DFT results

Q: What does HSE06 hybrid DFT give for TiSi2C3 (P6_3mc)?
A: The theoretical smallest direct gap is 2.325 eV.